Within HSE06 hybrid DFT, a Si dangling bond (backed by three N) with P in place of the Si near the interface of Si3N4 on the polar faces of GaN (Si<sub>3</sub>N<sub>4</sub>/GaN interface #2 (N-polar, (000-1)), 1.0 Å on the amorphous Si<sub>3</sub>N<sub>4</sub> side) (remark: one site in one model; shallow levels aren't counted; a nearby site is lower; a lower state of another sort isn't counted) is found to have a stable charge with the Fermi level at the VBM of GaN of 2 e and a stable charge with the Fermi level at the CBM of GaN of -1 e.

a near-interface H_i at the GaN(0001)/Al<sub>2</sub>O<sub>3</sub> interface (3.5 Å into GaN from interface 2, N face (000-1) of GaN against Al<sub>2</sub>O<sub>3</sub>, bonded to 1 N at charge +1 and to 3 Ga at charge -1) was studied in TASK (remark: one site in one model; shallow levels aren't counted; its depth differs with its charge), where its stable charge with the Fermi level at the VBM of GaN equals 1 e and its stable charge with the Fermi level at the CBM of GaN equals -1 e.